| formula | space group | case | theory | remark | result |
|---|---|---|---|---|---|
| diamond cubic Si | Fd3̄m | yttrium at a substitutional site (Y_Si), M_tot = 1 μ_B at q = 0, M_tot = 0 μ_B at q = -1 | DD-r²SCAN | such values missed their lab check | spectral width of the emission at T = 0 K (e⁻ capture, initial q = 0) 0.09 eV; emission FWHM at 0 K for hole capture in charge state -1 0.07 eV |
| monoclinic HfO₂ | P2₁/c | hydrogen–nitrogen defect pair (Hᵢ–Nᵢ), net magnetization 1 μB (q = -1), 0 μB (q = -2), metastable geometry for q = -2 | DD-r²SCAN | one charge is never the lowest (negative U); the same atoms are lower as another defect; such values missed their lab check | spectral width of the emission at T = 0 K (e⁻ capture, initial q = -1) 0.61 eV |
| beta-Ga2O3 | C2/m | C on O's site, on the O site with 3 Ga neighbours at a mean 1.87 Å, net spin 1 μB at charge +1 and 0 μB at charge 0 | HSE06 | one charge is never the lowest (negative U); such values missed their lab check | spectral width of the emission at T = 0 K (e⁻ capture, initial q = +1) 0.63 eV |
| β-Si₃N₄ | - | interstitial platinum atom (Ptᵢ), M_tot = 0 μ_B at q = 0, M_tot = 1 μ_B at q = -1 | HISS | one charge is never the lowest (negative U); such values missed their lab check | emission FWHM at 0 K for hole capture in charge state -1 0.62 eV |
| wurtzite GaN | P63mc | Si on Ga's site next to a vacancy of N, net spin 0 μB at charge +2 and 1 μB at charge +1 | r²SCAN | the pair isn't bound at some charges; such values missed their lab check | emission FWHM at 0 K for hole capture in charge state +1 0.37 eV |
| 4H-SiC | P63mc | interstitial N, net spin 0 μB at charge +1 and 1 μB at charge 0 | DD-r²SCAN | such values missed their lab check | spectral width of the emission at T = 0 K (e⁻ capture, initial q = +1) 0.48 eV |
| quartz (SiO₂) | P3₂21 | platinum-on-silicon substitution (Pt_Si), net magnetization 1 μB (q = -1), 0 μB (q = -2), metastable geometry for q = -2 | DD-r²SCAN | such values missed their lab check | spectral width of the emission at T = 0 K (e⁻ capture, initial q = -1) 0.60 eV; emission FWHM at 0 K for hole capture in charge state -2 0.58 eV |
| alpha-Al₂O₃ | R3̄c | iron-on-aluminum substitution (Fe_Al), net magnetization 4 μB (q = +1), 5 μB (q = 0), metastable geometry for q = +1 | DD-r²SCAN | such values missed their lab check | spectral width of the emission at T = 0 K (e⁻ capture, initial q = +1) 0.80 eV |
| diamond-cubic Ge | Fd3̄m | vacancy–fluorine defect pair (V_Ge–Fᵢ), M_tot = 1 μ_B at q = 0, M_tot = 2 μ_B at q = -1 | HSE06 | the spin is unsure; such values missed their lab check | spectral width of the emission at T = 0 K (e⁻ capture, initial q = 0) 0.08 eV; emission FWHM at 0 K for hole capture in charge state -1 0.05 eV |
| ZnGaInO₄ | P2/m | nitrogen-on-oxygen substitution (N_O), ordered-cation model, O site with local environment In×3, Zn×1, mean 2.12 Å, N↑ − N↓ equivalent to 0 μB at q = +5 and 1 μB at q = +4 | DD-r²SCAN | it has rearranged away from the named sites; an unsure charge correction; such values missed their lab check | spectral width of the emission at T = 0 K (e⁻ capture, initial q = +5) 0.58 eV |
| baddeleyite (ZrO₂) | - | osmium-on-zirconium substitution (Os_Zr), net magnetization 1 μB (q = -3), 0 μB (q = -4), metastable geometry for q = -3 | HISS | one charge is never the lowest (negative U); the host also self-traps holes; such values missed their lab check | emission FWHM at 0 K for hole capture in charge state -4 0.53 eV |
| hafnon (HfSiO₄) | - | hafnium-site vacancy (V_Hf), M_tot = 1 μ_B at q = -3, M_tot = 0 μ_B at q = -4 | r²SCAN | one charge is never the lowest (negative U); less sure for a partly filled level; such values missed their lab check | spectral width of the emission at T = 0 K (e⁻ capture, initial q = -3) 0.46 eV; emission FWHM at 0 K for hole capture in charge state -4 0.43 eV |
| c-In₂O₃ | - | indium-site vacancy (V_In), In site with 6 O ligands, mean bond length 2.19 Å, net spin moment 1 μB when the charge is 0 and 0 μB when it is -1 | HSE06 | one charge is never the lowest (negative U); a lower electronic state was found; the host also self-traps holes; such values missed their lab check | emission FWHM at 0 K for hole capture in charge state -1 0.48 eV |
| ordered Hf₀.₅Zr₀.₅O₂ | Pc | cobalt-on-hafnium substitution (Co_Hf), M_tot = 4 μ_B at q = -1, M_tot = 3 μ_B at q = -2 | HISS | the host also self-traps holes; such values missed their lab check | emission FWHM at 0 K for hole capture in charge state -2 0.52 eV |
| zinc-blende Si₀.₅Ge₀.₅ | - | interstitial carbon atom (Cᵢ), alloy with ordered site occupancy, spin-only moment 1 μ_B at charge state +1, 0 μ_B at charge state 0 | DD-r²SCAN | such values missed their lab check | spectral width of the emission at T = 0 K (e⁻ capture, initial q = +1) 0.13 eV; emission FWHM at 0 K for hole capture in charge state 0 0.12 eV |